Calculated properties

According to r²SCAN+D3(BJ), In3GaTe2SeS (Cm) has a d_min(Te–first shell) of 2.664 Å and a distance from tellurium to the furthest atom in its first coordination sphere of 2.836 Å.
According to DFT (r2SCAN), Cs2Cd2SnTe4 (C2/m) has a d_min(Te–first shell) of 2.769 Å and a distance from tellurium to the furthest atom in its first coordination sphere of 3.331 Å.
At the hybrid DFT (HSE06) level, CdZn2HgSeTe3 (Cm) shows a d_min(Te–first shell) of 2.665 Å and a distance from tellurium to the furthest atom in its first coordination sphere of 2.821 Å.
According to hybrid DFT (HSE06), Na2CaHfTe4 (P2/m, #10) has a d_min(Te–first shell) of 2.890 Å and a distance from tellurium to the furthest atom in its first coordination sphere of 3.361 Å.
At the DFT (PBEsol) level, Ge2STe (Cm) shows a d_min(Te–first shell) of 2.797 Å.
At the hybrid DFT (HSE06) level, FeAsTe (P21/c) shows a d_min(Te–first shell) of 2.561 Å and a distance from tellurium to the furthest atom in its first coordination sphere of 2.658 Å.
According to hybrid DFT (HSE06), Pb2Cd2S3Te (Cm, #8) has a d_min(Te–first shell) of 2.884 Å and a distance from tellurium to the furthest atom in its first coordination sphere of 3.453 Å.
According to r²SCAN+D3(BJ), HfTeSe (C2/m, #12) has a d_min(Te–first shell) of 2.888 Å and a distance from tellurium to the furthest atom in its first coordination sphere of 2.890 Å.